Simulation summary

Formula & System & Theory & Remark & Result \\
\hline
the gas-phase dissociative electron attachment e⁻ + GaCl2(NiPr2) → GaCl(NiPr2) + Cl⁻ & - & ωB97M-V//ωB97X-D3(BJ) & not checked against measurements & thermochemical threshold energy at 0 K 0.78 eV \\
C-type Y₂O₃ & calcium–nitrogen defect pair (Ca_Y–N_O), charge -1, spin 1/2, on the Y site with 6 O at a mean 2.28 Å, about C1 symmetry, nucleus: O with 3 Y at 2.23 to 2.29 Å and 1 Ca at 2.31 Å, 3.03 Å from the atom with the most spin & HSE06 & - & isotropic ¹⁷O hyperfine coupling a -4.23 MHz; axial ¹⁷O hyperfine coupling b (A∥ = a + 2b) -2.80 MHz; quadrupole coupling eQVzz/h of ¹⁷O -0.40 MHz; field-gradient asymmetry η 0.26; net spin on the atom (in its Voronoi cell) 0.015 electrons; net s spin on the atom (in its PAW sphere) 0.001 electrons \\
clean (100)-oriented TiN surface & surface Ti atom (bonded to 5 N, and to N of the adsorbate; level with the adsorbate-free surface's top heavy atom; one of 3 alike) beside the adsorbed product of the step ZrCp(NMe2)3 → Zr(C5H5)(NMe2)2* + NMe2*, areal coverage of 0.86 per square nanometer & PBEsol ΔSCF on r2SCAN+rVV10 geometries & its lab check passed, but had no case like this; the program warned about the relaxation's electronic state; its calibration, in a metal, may not carry over; the product may have lower forms & core-level Ti 2p3/2 binding energy (from the Fermi level, calibrated to one measured line) 454.82 eV \\
reaction Ni(CH2CHCH2)2* → Ni(CH2CHCH2)* + CH2CHCH2* on Ni-terminated δ-Ni2Si(100) (axes b < a < c) precovered with 6.7 CH3 per nm² & in-plane cell area 1.05 nm² & harmonic transition-state theory on rev-vdW-DF2 & this method missed its lab check on clean surfaces' barriers; the layer rearranges into a higher form than its reference, and a lower one may exist; DFT didn't follow the whole path; may be too fast, as any rise to the separated fragments isn't counted & log10 of the forward rate constant in s⁻¹ (200 °C) -5.6; log10 of the forward rate constant in s⁻¹ (300 °C) -2.7; log10 of the forward rate constant in s⁻¹ (400 °C) -0.7; log10 of the reaction probability per collision from the gas (300 °C, if the layer doesn't block it) -15.4 \\
N₂H₄* dissociation to NH₂NH* and H* on the Mo(110) surface with 2.3 preadsorbed EtCp ligands per nm² & in-plane cell area 1.75 nm² & r2SCAN+rVV10//rev-vdW-DF2 & the same calculation in rev-vdW-DF2 missed its lab check on clean surfaces' barriers & activation barrier from the adsorbed reactant 0.47 eV; reverse activation barrier from the separately adsorbed products 1.91 eV \\
amorphous In-Ga-Zn-O (In:Ga:Zn = 1:4:1) & O atom (bonded to 1 In, 2 Ga and 1 Zn; 3.18 Å from the defect) at an O vacancy (charge 0; the missing O was bonded to 3 Ga; nearest metals Ga at 1.4 Å, Ga at 1.7 Å, Ga at 2.0 Å, Ga at 3.3 Å and Ga at 3.7 Å) & r2SCAN & such values missed their lab check; a learned potential made the glass; includes a lasting rearrangement of the glass & quadrupole coupling C_Q of ¹⁷O -2.59 MHz; field-gradient asymmetry η 0.86 \\
amorphous In-Zn-O with In:Zn = 1:1 & In atom (bonded to 5 O and 1 H; to 6 O without the defect; 2.08 Å from the defect) at an O vacancy holding two H (charge 0; as two H on metals; the missing O was bonded to 2 In and 2 Zn; nearest metals Zn at 2.0 Å, In at 2.1 Å, Zn at 2.5 Å, In at 2.7 Å and In at 3.4 Å) & HSE06 on r2SCAN geometries & such values missed their lab check, which had only other elements; a learned potential made the glass; the structure isn't a minimum in HSE06 & quadrupole coupling C_Q of ¹¹⁵In 222 MHz \\
NH₂/NH-terminated β-Si₃N₄(0001) (6.0 NH₂ nm⁻², 6.0 NH nm⁻²) & loss peak (mostly the N-H stretch of weakly hydrogen-bonded NH bonded to two Si) in the infrared difference spectrum (after less before, reacting groups only, field normal to the surface, 20 cm-1 line width) of the step N-HfCl3* + NH3 → N-HfCl2(NH2)* + HCl (earlier: HfCl4 binds at N-H and loses Cl as HCl), in-plane cell area of 1.5 nm² & r2SCAN+rVV10 & not checked against measurements; the product may have lower forms & infrared intensity lost (per cell, as that of one line of the same height) 13 km/mol \\